Formula & Symmetry & System & Theory & Remark & Result \\
\hline
RbLiHgSe2 & I-4m2 & - & SevenNet-0 (machine-learned potential) & - & elastic constant C44 5.01 GPa; Poisson's ratio (Hill average) 0.307; longitudinal speed of sound in a polycrystal 2.346 km/s; transverse speed of sound in a polycrystal 1.237 km/s; elastic Debye temperature 135.4 K \\
Ti7Fe4Co2 & C2/m & at 12 GPa & EAM (force field) & doubtful: it relaxed to a cell whose proportions differ from the given one's by over 8% & volume 13.4 Å³ per atom \\
Ag3 Cu3 La2 Sr1 & P-62m & - & GGA-PBEsol & - & volume 22.3 Å³ per atom \\
IrCuC4 & Cmmm & on the lattice of IrCuO4 & r²SCAN & - & mean distance to the nearest neighbour 1.916 Å; mean distance from the C site to its 3 nearest neighbours 1.957 Å \\
ZrC12 & Fm-3m & - & HISS & - & theoretical band gap 0.00 eV \\
Ag2 Ga1 Pt2 & Immm & in the unit cell of Mg2Pt2Ga & GGA-PBEsol & - & density of states within about 0.2 eV of the Fermi level 0.256 states/eV per atom \\
ZrV2O6 & Cm & spins up-up-down & HSE & - & net magnetic moment 0.07 μB per atom \\
lanthanum yttrium oxide & Imma & +1% (100) biaxial strain & PET-OMat-S (machine-learned potential) & - & volume 15.9 Å³ per atom \\
Cu1 Fe1 Ge1 & Cmcm & - & HSE & - & volume 13.5 Å³ per atom \\
Ag1 Au1 Rh8 & P2/m & - & PET-OMat-S (machine-learned potential) & - & shear modulus (Hill average) 92.94 GPa; Young's modulus (Hill average) 242.2 GPa; Poisson's ratio (Hill average) 0.303; longitudinal speed of sound in a polycrystal 5.090 km/s; transverse speed of sound in a polycrystal 2.706 km/s; elastic Debye temperature 367.0 K \\
As2 Ba1 Ca1 Cu2 & P-3m1 & - & r²SCAN & - & volume 22.4 Å³ per atom \\
K2CaPbBr6 & Fm-3m & - & GGA-PBEsol & - & volume 37.9 Å³ per atom \\